{"compound": "orthorhombic Mo3Nb4Rh", "space_group": "Pmmm", "method": "r2SCAN", "unit-cell edge length a [Å]": 3.219, "lattice parameter b [Å]": 4.549, "length of lattice vector c [Å]": 9.010}